First-principles data

With LAK on r2SCAN geometries, we obtain for an O atom (bonded to 2 Ga and 1 Zn; 2.99 Å from the defect) at an O vacancy holding one H (charge +1; as H on metal; the missing O was bonded to 2 Ga and 2 Zn; nearest metals Ga at 1.8 Å, Ga at 2.1 Å, Zn at 2.4 Å, Zn at 2.4 Å and Zn at 3.5 Å) in amorphous Ga-Zn oxide (Ga:Zn = 1:1) (remark: such values missed their lab check; a learned potential made the glass) a ¹⁷O C_Q of 5.28 MHz.

With HSE06 ΔSCF on r2SCAN geometries, we obtain for a pair made of an Al-for-Zn substitution and the Zn vacancy in cubic zinc selenide (charge -1, atom: Al with 4 Se at 2.35 to 2.43 Å, part of the defect) (remark: such values missed their lab check, which had only other elements) an Al 2p core-level shift with respect to Al_Zn in the +1 charge state of -0.81 eV.

With r2SCAN on r2SCAN+rVV10 geometries, we obtain for the reaction La-O + H2 → La-H + H-O of one molecule with one La-O bond in LaAlO3 (amorphous) (single typical site, bond length 2.5 Å, first shell of target La: 8 O, of leaving O: 1 Al and 3 La, angles to the bond at O: 92°, 98°, 104°) (remark: not checked against measurements; a learned potential made the glass; other bonds change too; the search is unsure in glasses with a metal; includes a lasting rearrangement of the glass) an encounter complex energy relative to the infinitely separated molecule and glass of 1.16 eV.

With DFT-HSE06, we obtain for N_O in amorphous Ga-Zn oxide (Ga:Zn = 1:2) (average over 3 substitutional sites, each replaced O with 4 neighbouring Zn atoms) (remark: a learned potential made the glass; not checked against measurements, and a related check on crystals missed; a single hole may be bound too weakly) a (0/+1) CTL below the CBM of 1.63 eV, a (-1/0) CTL below the CBM of 0.96 eV, a (0/+1) CTL above the VBM of 1.23 eV and a (-1/0) CTL above the VBM of 1.91 eV.

Calculations on gaseous C2N2 (name: cyanogen) with G0W0@ωB97X-D3(BJ)//ωB97X-D3(BJ) yield an electron binding energy of occupied level 1, numbered downward from the highest with degenerate levels taken together of 13.6 eV, an electron binding energy of occupied level 2, numbered downward from the highest with degenerate levels taken together of 14.9 eV, an electron binding energy of occupied level 3, numbered downward from the highest with degenerate levels taken together of 15.3 eV and an electron binding energy of occupied level 4, numbered downward from the highest with degenerate levels taken together of 15.9 eV.

With DFT-r2SCAN, we obtain for H diffusing interstitially in hafnium diboride (P6/mmm, No. 191) (highest saddle point along the three-dimensional migration path, H with 2 B in its first coordination shell) a net Bader charge of hydrogen of -0.82 e and a Bader atomic volume of hydrogen of 3.8 Å^3.

With PBE0-D3(BJ)//ωB97X-D3(BJ), we obtain for the gas-phase abstraction Mo(N(CH3)2)4 + CH3 → Mo(CH3NCH2)(N(CH3)2)3 + CH4 (remark: the same calculation in ωB97M-V missed its lab check on activation energies) an activation enthalpy ΔH‡ at 298 K for the doublet pathway from isolated reactants of -12.9 kJ mol⁻¹.

With DFT-HSE06, we obtain for a pair made of a Mg-for-Si substitution and a P-for-C substitution in 4H-silicon carbide (P63mc, No. 186) (4H polytype, charge 0, spin 1/2, on the quasi-cubic site of C and the quasi-cubic site of Si, about Cs symmetry, nucleus: C with 3 Si at 1.81 to 1.82 Å and 1 Mg at 2.03 Å, 3.56 Å from the atom with the most spin, mean of 2 alike) an A(¹³C) principal value (smallest in magnitude) of -0.72 MHz, a ¹³C hyperfine tensor eigenvalue with the second-largest absolute value of -0.95 MHz, a largest-magnitude principal component of the carbon-13 HFC tensor of 8.90 MHz and a core contribution to A_iso(¹³C) of -3.50 MHz.

Calculations on the reaction Al(N(CH3)2)2(Cp)* → Al(N(CH3)2)(Cp)* + N(CH3)2* on Al/Cu-terminated η2-CuAl(001) (axes b < c < a) with harmonic transition-state theory on r2SCAN+rVV10//rev-vdW-DF2 (remark: the same calculation in rev-vdW-DF2 missed its lab check on barriers) yield a log10 of the reverse rate constant in s⁻¹ at 300 °C, per site at unit coverages of 9.9 and a log10 of the probability of reaction per surface impingement from the gas at 300 °C of 0.0.

Calculations on H interstitial in amorphous InGaZnO4 (cooling rate 270 K/ps) (168-atom cell, configuration 8) with HSE06 (relaxed in HSE06) + transition-state theory with r2SCAN prefactors (remark: a learned potential made the glass; the activation energy is too high, to judge by measurements) yield a base-10 logarithm of the defect diffusivity in cm²/s at 100 °C, Fermi energy at the conduction band edge, with trapping at charge -1 of -15.8 and a base-10 logarithm of the defect diffusivity in cm²/s at 200 °C, Fermi energy at the conduction band edge, with trapping at charge -1 of -12.8.

With r2SCAN on r2SCAN+rVV10 geometries, we obtain for one He atom in Ta3N5 (amorphous) (lowest-energy interstitial site of one cell, centre 2.37 Å from the nearest pristine host atom, shortest contact with the host He···N 2.45 Å) (remark: not checked against measurements; a learned potential made the glass) an E(host + dissolved gas) − E(host) − E(free gas) of 0.29 eV.

Calculations on N migration by the vacancy mechanism in C (Fd-3m) (path: the lowest for long-range travel, on C's site, paired with a vacancy of C, charge -1) with DFT-r2SCAN (remark: a change of spin could lower the barrier) yield a migration barrier Em of 6.66 eV.

Calculations on polar orthorhombic (Pca21) Hf0.5Zr0.5O2 with Y on 6.25% of the cation sites and Ta on 6.25% of the cation sites ((001) film at 0% biaxial strain, one quasi-random Hf14Zr14Y2Ta2O64 cell) with r2SCAN+rVV10 yield a mean polar displacement of the anions from their fluorite sites of 0.284 Å.

Calculations on a pair made of an Y-for-Ge substitution and an Y-for-Ge substitution in quartz-type germanium dioxide (charge -1, spin 1/2, about C1 symmetry, nucleus: Ge with 5 O at 1.78 to 1.93 Å, 1.81 Å from the atom with the most spin) with r2SCAN on HSE06 geometries (remark: this charge is never the stable one) yield a germanium-73 quadrupole coupling constant (QCC) of 33.0 MHz and a Voronoi spin population of the atom of -0.016 electrons.

Calculations on the decomposition of surface-bound CH3C(CH3)O to surface-bound CH3C(CH2)O and hydrogen adatom on W(110) with harmonic transition-state theory on rev-vdW-DF2 (remark: this method missed its lab check on barriers) yield a log10 of the forward rate coefficient in s⁻¹ at 200 °C of 9.1, a log10 of the forward rate coefficient in s⁻¹ at 300 °C of 9.8, a log10 of the forward rate coefficient in s⁻¹ at 400 °C of 10.3, a log10 of the reverse rate constant in s⁻¹ at 300 °C, per site at unit coverages of 2.9 and a log10 of the probability of reaction per surface impingement from the gas at 300 °C of 0.0.

With HISS, we obtain for a regular Si-Si bond with added OH near the interface of SiO2 on Si(001) (model 2) (1.9 Å from interface 1 on the Si side) (remark: one site in one model; shallow levels aren't counted; a lower structure may be missing) a stable defect charge state q from VBM to CBM of Si of 1 e.